Simulation summary

1. monoclinic ordered WS0.75Te1.25 (Cm): rev-vdW-DF2 hole conductivity effective mass (directional harmonic mean) 1.621 m₀